Task: estimate the r2SCAN result for Cs2UI4Br2 (I4/mmm) (remark: doubtful: the cell and its end members may not have kept one structure).
Answer: ΔH_mix relative to Cs2UBr6 (Fm-3m) and Cs2UI6 (Fm-3m) -20.06 meV atom⁻¹